Relaxed structures from a DFT study of Cu on Al's site at the Al core of the 30° Shockley partial in AlSb (F-43m)

They can include metastable forms and reference structures, such as a clean host or a free molecule. Learned potentials proposed many of the starting structures, and made any amorphous part.

The defect in the perfect supercell (Al287CuSb288, charge +2), relaxed in r2SCAN:
576
Lattice="22.7057 -21.4071 0 22.7057 21.4071 0 0 0 17.4789" pbc="T T T"
Sb 22.704 -18.734 -0.002
Al 25.229 -17.843 0.001
Sb 25.227 -15.167 0.002
Al 20.185 -14.274 0
Al 27.752 -14.277 0.005
Sb 20.184 -11.596 0.001
Sb 27.749 -11.601 0.007
Al 15.139 -10.707 -0.001
Al 22.709 -10.704 0.003
Al 30.274 -10.708 0.012
Sb 15.139 -8.029 0
Sb 22.709 -8.027 0.004
Sb 30.272 -8.034 0.014
Al 32.809 -7.158 0.005
Al 17.662 -7.136 0.002
Al 25.233 -7.135 0.006
Sb 10.09 -4.463 -0.001
Sb 17.661 -4.459 0.002
Sb 25.23 -4.46 0.005
Sb 32.801 -4.475 0.007
Al 12.613 -3.571 0.001
Al 20.183 -3.566 0.003
Al 27.753 -3.57 0.005
Sb 5.043 -0.896 -0.001
Sb 12.613 -0.892 0.002
Sb 20.182 -0.889 0.003
Sb 27.752 -0.895 0.003
Al 7.567 -0.005 0.001
Al 15.135 0 0.002
Al 22.706 0.001 0.002
Al 30.275 -0.006 0
Sb 7.566 2.672 0.003
Sb 15.135 2.68 0.004
Sb 22.705 2.677 0.001
Sb 30.274 2.67 -0.002
Al 10.089 3.562 0.005
Al 17.657 3.573 0.001
Al 25.228 3.567 -0.001
Sb 10.088 6.241 0.009
Sb 17.656 6.254 -0.001
Al 12.61 7.13 0.01
Sb 12.609 9.812 0.015
Al 15.12 10.741 0.004
Al 21.445 -17.841 2.184
Sb 21.445 -15.165 2.185
Sb 29.009 -15.17 2.191
Al 16.401 -14.275 2.182
Al 23.968 -14.273 2.188
Sb 16.401 -11.597 2.183
Sb 23.967 -11.597 2.188
Sb 31.531 -11.602 2.197
Al 18.924 -10.704 2.186
Al 26.49 -10.706 2.193
Sb 11.354 -8.031 2.183
Sb 18.924 -8.027 2.187
Sb 26.49 -8.031 2.193
Sb 34.049 -8.03 2.211
Al 36.582 -7.16 2.185
Al 13.877 -7.139 2.184
Al 21.447 -7.134 2.189
Al 29.014 -7.137 2.199
Sb 6.304 -4.465 2.182
Sb 13.876 -4.461 2.186
Sb 21.445 -4.458 2.189
Sb 29.014 -4.463 2.192
Sb 36.577 -4.475 2.183
Al 8.828 -3.573 2.184
Al 16.398 -3.568 2.187
Al 23.968 -3.567 2.189
Al 31.538 -3.577 2.188
Al 39.096 -3.576 2.175
Sb 1.257 -0.895 2.182
Sb 8.827 -0.897 2.186
Sb 16.398 -0.89 2.188
Sb 23.967 -0.892 2.188
Sb 31.537 -0.9 2.184
Sb 39.104 -0.897 2.18
Al 3.782 -0.005 2.184
Al 11.35 -0.005 2.188
Al 18.92 0.003 2.187
Al 26.49 -0.002 2.187
Al 34.063 -0.024 2.175
Al 41.626 -0.002 2.181
Sb 3.781 2.671 2.186
Sb 11.35 2.673 2.19
Sb 18.919 2.681 2.186
Sb 26.49 2.674 2.185
Sb 34.064 2.66 2.175
Sb 41.628 2.674 2.182
Al 6.304 3.562 2.189
Al 13.872 3.563 2.19
Al 21.444 3.569 2.185
Al 29.012 3.564 2.183
Al 36.583 3.559 2.18
Sb 13.872 6.243 2.193
Sb 21.443 6.245 2.182
Sb 29.013 6.239 2.182
Sb 36.584 6.238 2.18
Al 8.825 7.129 2.194
Al 16.391 7.139 2.183
Al 23.966 7.135 2.182
Al 31.536 7.128 2.18
Sb 16.388 9.821 2.186
Sb 23.964 9.81 2.178
Sb 31.537 9.805 2.18
Al 11.347 10.701 2.2
Al 18.912 10.707 2.175
Al 26.488 10.7 2.179
Al 34.059 10.698 2.182
Sb 18.885 13.381 2.155
Sb 26.484 13.376 2.176
Al 21.421 14.272 2.162
Al 29.009 14.266 2.179
Sb 21.434 16.945 2.175
Al 23.962 17.837 2.178
Sb 22.705 -18.733 4.368
Al 25.228 -17.842 4.371
Sb 17.662 -15.163 4.367
Sb 25.227 -15.167 4.372
Al 20.185 -14.271 4.369
Al 27.749 -14.276 4.375
Sb 12.617 -11.599 4.366
Sb 20.184 -11.595 4.371
Sb 27.749 -11.6 4.377
Al 15.139 -10.705 4.368
Al 22.708 -10.703 4.374
Al 30.27 -10.708 4.381
Sb 15.14 -8.028 4.37
Sb 22.708 -8.027 4.375
Sb 30.269 -8.033 4.385
Al 10.09 -7.141 4.367
Al 17.663 -7.135 4.372
Al 25.231 -7.135 4.378
Al 32.79 -7.14 4.391
Sb 10.09 -4.465 4.369
Sb 17.661 -4.458 4.373
Sb 25.23 -4.46 4.376
Sb 32.797 -4.464 4.376
Sb 40.362 -4.46 4.36
Al 5.043 -3.572 4.366
Al 12.612 -3.572 4.37
Al 20.183 -3.564 4.374
Al 27.753 -3.569 4.375
Al 35.319 -3.574 4.365
Sb 5.043 -0.897 4.368
Sb 12.612 -0.895 4.372
Sb 20.181 -0.887 4.374
Sb 27.753 -0.894 4.372
Sb 35.322 -0.897 4.365
Sb 42.888 -0.893 4.364
Al -0.001 -0.001 4.367
Al 7.566 -0.005 4.371
Al 15.135 -0.002 4.372
Al 22.706 0.001 4.373
Al 30.275 -0.005 4.369
Al 37.844 -0.002 4.363
Sb 7.566 2.67 4.373
Sb 15.135 2.676 4.375
Sb 22.704 2.677 4.371
Sb 30.276 2.67 4.367
Sb 37.845 2.674 4.365
Al 10.088 3.562 4.375
Al 17.656 3.57 4.37
Al 25.228 3.567 4.37
Al 32.8 3.556 4.362
Al 40.368 3.568 4.366
Sb 10.089 6.238 4.377
Sb 17.656 6.249 4.37
Sb 25.227 6.242 4.367
Sb 32.801 6.234 4.363
Al 12.61 7.131 4.379
Al 20.179 7.137 4.365
Al 27.751 7.132 4.366
Al 35.322 7.131 4.365
Sb 12.61 9.807 4.381
Sb 20.178 9.814 4.362
Sb 27.75 9.807 4.364
Al 15.132 10.7 4.376
Al 22.701 10.704 4.36
Al 30.274 10.696 4.365
Sb 15.135 13.373 4.38
Sb 22.691 13.379 4.351
Sb 30.273 13.373 4.364
Al 17.652 14.272 4.355
Al 25.219 14.27 4.356
Sb 25.223 16.944 4.363
Al 20.179 17.839 4.362
Sb 36.582 -4.46 6.549
Al 39.105 -3.568 6.545
Sb 39.106 -0.892 6.548
Al 34.059 -0.003 6.549
Al 41.628 0.001 6.549
Al 36.584 3.567 6.549
Al 31.538 7.126 6.55
Sb 23.963 9.811 6.547
Al 18.918 10.704 6.548
Al 26.488 10.701 6.548
Sb 18.924 13.379 6.537
Sb 26.483 13.376 6.543
Al 21.444 14.274 6.542
Al 29.008 14.266 6.547
Sb 21.444 16.948 6.545
Al 23.967 17.84 6.549
Al 21.446 -17.839 6.552
Sb 21.445 -15.163 6.554
Sb 29.012 -15.167 6.559
Al 16.402 -14.27 6.552
Al 23.968 -14.272 6.557
Sb 16.402 -11.594 6.554
Sb 23.968 -11.596 6.558
Sb 31.535 -11.599 6.563
Al 18.925 -10.701 6.556
Al 26.491 -10.706 6.561
Sb 11.353 -8.032 6.553
Sb 18.927 -8.025 6.558
Sb 26.492 -8.03 6.565
Sb 34.058 -8.03 6.571
Al 13.876 -7.138 6.554
Al 21.45 -7.132 6.561
Al 29.014 -7.137 6.569
Al 36.577 -7.135 6.553
Sb 6.304 -4.465 6.551
Sb 13.875 -4.461 6.556
Sb 21.446 -4.457 6.56
Sb 29.015 -4.462 6.563
Al 8.827 -3.573 6.553
Al 16.397 -3.567 6.557
Al 23.97 -3.566 6.56
Al 31.537 -3.57 6.559
Sb 1.261 -0.893 6.55
Sb 8.828 -0.897 6.555
Sb 16.397 -0.89 6.559
Sb 23.968 -0.891 6.558
Sb 31.538 -0.895 6.556
Al 3.784 -0.002 6.553
Al 11.35 -0.004 6.557
Al 18.918 0.005 6.558
Al 26.491 -0.001 6.557
Sb 3.784 2.673 6.555
Sb 11.351 2.672 6.559
Sb 18.917 2.684 6.559
Sb 26.491 2.674 6.555
Sb 34.062 2.673 6.55
Sb 41.629 2.677 6.55
Al 6.306 3.564 6.557
Al 13.872 3.565 6.559
Al 21.442 3.57 6.555
Al 29.014 3.563 6.553
Sb 13.873 6.241 6.562
Sb 21.441 6.246 6.552
Sb 29.014 6.239 6.551
Sb 36.585 6.243 6.551
Al 8.828 7.132 6.561
Al 16.395 7.133 6.557
Al 23.965 7.136 6.551
Sb 16.398 9.808 6.559
Sb 31.538 9.804 6.55
Al 11.351 10.701 6.565
Al 34.059 10.698 6.551
Sb 22.708 -18.731 8.736
Al 25.23 -17.84 8.739
Sb 17.664 -15.161 8.736
Sb 25.23 -15.164 8.741
Al 20.187 -14.269 8.738
Al 27.752 -14.274 8.743
Sb 12.616 -11.598 8.737
Sb 20.187 -11.593 8.741
Sb 27.754 -11.598 8.745
Al 15.139 -10.704 8.738
Al 22.711 -10.701 8.743
Al 30.276 -10.706 8.748
Sb 15.139 -8.027 8.74
Sb 22.714 -8.026 8.748
Al 10.088 -7.141 8.736
Al 17.662 -7.134 8.741
Sb 10.089 -4.464 8.739
Sb 17.66 -4.457 8.743
Sb 25.233 -4.459 8.747
Sb 32.802 -4.462 8.746
Sb 40.368 -4.458 8.727
Al 5.046 -3.57 8.736
Al 12.612 -3.571 8.74
Al 20.182 -3.564 8.743
Al 27.756 -3.568 8.747
Al 35.324 -3.567 8.731
Sb 5.045 -0.895 8.738
Sb 12.612 -0.893 8.742
Sb 20.182 -0.887 8.743
Sb 27.753 -0.894 8.743
Sb 35.324 -0.892 8.734
Sb 42.891 -0.89 8.732
Al 0.002 0.001 8.734
Al 7.568 -0.003 8.74
Al 15.134 0.001 8.744
Al 22.705 0.002 8.742
Al 30.276 -0.004 8.741
Al 37.846 0.002 8.73
Sb 7.568 2.673 8.741
Sb 15.134 2.679 8.746
Sb 22.705 2.678 8.74
Sb 30.276 2.672 8.739
Sb 37.847 2.678 8.733
Al 10.089 3.565 8.742
Al 17.655 3.574 8.746
Al 25.228 3.568 8.739
Al 32.799 3.559 8.736
Al 40.369 3.57 8.734
Sb 10.091 6.242 8.745
Sb 25.227 6.243 8.736
Sb 32.8 6.237 8.738
Sb 17.655 6.254 8.748
Al 12.611 7.137 8.745
Al 20.181 7.137 8.738
Al 27.751 7.133 8.735
Al 35.322 7.132 8.735
Sb 12.614 9.813 8.749
Sb 20.181 9.813 8.734
Sb 27.75 9.808 8.734
Al 15.136 10.706 8.741
Al 22.704 10.704 8.733
Al 30.274 10.697 8.734
Sb 15.145 13.379 8.723
Sb 22.706 13.379 8.727
Sb 30.271 13.374 8.734
Al 17.663 14.273 8.72
Al 25.229 14.271 8.731
Sb 25.228 16.946 8.733
Al 20.185 17.842 8.729
Sb 30.282 -8.03 8.753
Al 25.24 -7.133 8.751
Al 32.806 -7.137 8.757
Al 21.449 -17.837 10.921
Sb 21.449 -15.161 10.923
Sb 29.014 -15.165 10.927
Al 16.402 -14.273 10.921
Al 23.973 -14.27 10.925
Sb 16.401 -11.595 10.924
Sb 23.973 -11.594 10.928
Sb 31.54 -11.596 10.931
Al 18.925 -10.702 10.925
Al 26.498 -10.703 10.93
Sb 11.352 -8.031 10.922
Sb 18.924 -8.026 10.927
Sb 26.508 -8.027 10.939
Sb 34.082 -8.022 10.942
Al 13.874 -7.138 10.924
Al 21.448 -7.133 10.928
Al 29.039 -7.134 10.943
Al 36.62 -7.145 10.922
Sb 6.306 -4.464 10.921
Sb 13.875 -4.46 10.926
Sb 21.445 -4.457 10.928
Sb 29.021 -4.461 10.934
Sb 36.587 -4.463 10.912
Al 8.829 -3.571 10.923
Al 16.397 -3.567 10.927
Al 23.968 -3.566 10.929
Al 31.545 -3.573 10.931
Al 39.107 -3.566 10.911
Sb 1.262 -0.892 10.919
Sb 8.829 -0.894 10.925
Sb 16.397 -0.889 10.928
Sb 23.968 -0.891 10.927
Sb 31.539 -0.897 10.928
Sb 39.109 -0.889 10.914
Al 3.786 -0.001 10.922
Al 11.351 -0.001 10.927
Al 18.919 0.004 10.928
Al 26.49 0 10.927
Al 34.062 -0.013 10.921
Al 41.632 0.003 10.915
Sb 3.785 2.675 10.924
Sb 11.352 2.677 10.928
Sb 18.92 2.682 10.929
Sb 26.49 2.675 10.924
Sb 34.063 2.668 10.924
Sb 41.631 2.679 10.918
Al 6.308 3.566 10.925
Al 13.873 3.572 10.93
Al 21.444 3.57 10.925
Al 29.013 3.565 10.923
Al 36.584 3.564 10.918
Sb 21.443 6.246 10.924
Sb 29.013 6.241 10.921
Sb 36.584 6.242 10.921
Sb 13.873 6.253 10.933
Al 8.83 7.135 10.928
Al 23.966 7.136 10.921
Al 31.536 7.129 10.921
Al 16.392 7.152 10.934
Sb 16.39 9.837 10.939
Sb 23.965 9.812 10.919
Sb 31.536 9.806 10.921
Al 11.357 10.709 10.934
Al 18.918 10.708 10.918
Al 26.488 10.702 10.918
Al 34.058 10.699 10.921
Sb 18.925 13.382 10.904
Sb 26.486 13.377 10.918
Al 21.446 14.274 10.911
Al 29.01 14.267 10.92
Sb 21.446 16.948 10.913
Al 23.97 17.841 10.917
Sb 22.708 -18.73 13.106
Al 25.233 -17.839 13.108
Sb 17.663 -15.163 13.106
Sb 25.232 -15.162 13.111
Al 20.188 -14.272 13.108
Al 27.758 -14.272 13.112
Sb 12.616 -11.599 13.107
Sb 20.186 -11.595 13.11
Sb 27.758 -11.594 13.116
Al 15.139 -10.706 13.107
Al 22.711 -10.702 13.111
Al 30.287 -10.702 13.117
Sb 15.138 -8.028 13.109
Sb 22.711 -8.026 13.114
Sb 30.313 -8.027 13.134
Al 10.09 -7.14 13.107
Al 17.661 -7.136 13.111
Al 25.236 -7.134 13.116
Sb 10.091 -4.463 13.109
Sb 17.66 -4.458 13.112
Sb 25.231 -4.459 13.114
Sb 32.813 -4.466 13.119
Sb 40.367 -4.463 13.094
Al 5.046 -3.57 13.106
Al 12.613 -3.57 13.11
Al 20.182 -3.566 13.113
Al 27.755 -3.569 13.116
Al 35.349 -3.597 13.117
Sb 5.045 -0.894 13.107
Sb 12.613 -0.891 13.112
Sb 20.182 -0.889 13.113
Sb 27.753 -0.894 13.112
Sb 35.329 -0.905 13.109
Sb 42.89 -0.891 13.101
Al 0.005 0.001 13.104
Al 7.569 -0.002 13.109
Al 15.135 0.001 13.113
Al 22.706 0.001 13.111
Al 30.276 -0.005 13.111
Al 37.847 -0.005 13.099
Sb 7.57 2.676 13.111
Sb 15.136 2.682 13.114
Sb 22.705 2.677 13.11
Sb 30.274 2.672 13.108
Sb 37.846 2.676 13.104
Al 10.092 3.569 13.113
Al 17.657 3.575 13.113
Al 25.228 3.568 13.108
Al 32.798 3.558 13.106
Al 40.37 3.565 13.104
Sb 10.094 6.25 13.115
Sb 25.228 6.243 13.107
Sb 32.799 6.237 13.106
Sb 17.656 6.257 13.115
Al 12.614 7.149 13.117
Al 20.182 7.141 13.108
Al 27.751 7.133 13.105
Al 35.321 7.13 13.105
Sb 12.618 9.835 13.126
Sb 20.178 9.817 13.106
Sb 27.75 9.809 13.104
Al 22.702 10.704 13.103
Al 30.273 10.698 13.105
Al 15.128 10.776 13.12
Sb 22.698 13.38 13.102
Sb 30.273 13.375 13.105
Al 17.629 14.263 13.072
Al 25.224 14.27 13.103
Sb 25.226 16.945 13.104
Al 20.186 17.841 13.096
Al 32.866 -7.144 13.156
Sb 15.082 13.468 13.176
Al 21.446 -17.844 15.291
Sb 21.444 -15.166 15.293
Sb 29.016 -15.161 15.299
Al 16.401 -14.275 15.291
Al 23.971 -14.274 15.295
Sb 16.401 -11.597 15.293
Sb 23.969 -11.597 15.297
Sb 31.542 -11.587 15.306
Al 18.924 -10.704 15.294
Al 26.495 -10.705 15.299
Al 34.07 -10.672 15.313
Sb 11.353 -8.031 15.292
Sb 18.924 -8.027 15.296
Sb 26.498 -8.029 15.301
Cu 36.601 -7.16 15.277
Al 13.876 -7.139 15.294
Al 21.447 -7.134 15.297
Al 29.026 -7.137 15.304
Sb 36.587 -4.58 15.276
Sb 6.305 -4.464 15.291
Sb 13.876 -4.46 15.295
Sb 21.445 -4.458 15.298
Sb 29.018 -4.462 15.3
Al 8.829 -3.572 15.293
Al 16.398 -3.568 15.296
Al 23.968 -3.567 15.298
Al 31.546 -3.578 15.3
Al 39.081 -3.596 15.271
Sb 1.259 -0.893 15.29
Sb 8.829 -0.894 15.295
Sb 16.398 -0.889 15.297
Sb 23.967 -0.892 15.297
Sb 31.537 -0.9 15.295
Sb 39.098 -0.904 15.284
Al 3.786 -0.002 15.292
Al 11.352 -0.002 15.296
Al 18.92 0.003 15.297
Al 26.49 -0.001 15.296
Al 34.062 -0.019 15.291
Al 41.628 -0.011 15.286
Sb 3.785 2.676 15.294
Sb 11.352 2.678 15.298
Sb 18.92 2.682 15.296
Sb 26.49 2.674 15.294
Sb 34.062 2.664 15.291
Sb 41.625 2.67 15.289
Al 6.311 3.566 15.296
Al 13.874 3.57 15.298
Al 21.444 3.57 15.294
Al 29.012 3.564 15.292
Al 36.583 3.559 15.289
Sb 21.443 6.246 15.293
Sb 29.012 6.24 15.291
Sb 36.583 6.239 15.29
Sb 13.873 6.254 15.301
Al 8.838 7.137 15.302
Al 23.966 7.136 15.291
Al 31.535 7.129 15.29
Al 16.392 7.154 15.297
Sb 16.381 9.841 15.297
Sb 23.964 9.812 15.289
Sb 31.536 9.806 15.29
Al 18.912 10.712 15.288
Al 26.488 10.701 15.289
Al 34.058 10.698 15.291
Sb 18.89 13.387 15.275
Sb 26.486 13.377 15.288
Al 21.426 14.27 15.281
Al 29.011 14.267 15.29
Sb 21.436 16.946 15.285
Al 23.966 17.838 15.287
Sb 34.169 -7.99 15.353
Al 35.34 -3.627 17.446
Sb 15.024 13.421 17.417
Al 17.584 14.263 17.441
Sb 17.661 -15.167 17.476
Sb 12.616 -11.599 17.476
Al 10.091 -7.141 17.477
Sb 40.348 -4.466 17.464
Al 5.044 -3.572 17.475
Sb 35.328 -0.926 17.465
Sb 42.884 -0.896 17.474
Al 37.843 -0.016 17.472
Sb 37.844 2.667 17.473
Al 32.797 3.557 17.475
Al 40.367 3.561 17.475
Sb 25.228 6.243 17.476
Sb 32.799 6.236 17.474
Al 20.181 7.139 17.477
Al 27.751 7.133 17.475
Al 35.321 7.129 17.475
Sb 20.177 9.815 17.472
Sb 27.75 9.808 17.474
Al 22.701 10.702 17.472
Al 30.274 10.698 17.475
Sb 22.692 13.378 17.466
Sb 30.273 13.375 17.475
Al 25.221 14.269 17.47
Sb 25.223 16.944 17.473
Al 20.173 17.835 17.468
Al 22.705 21.404 17.475
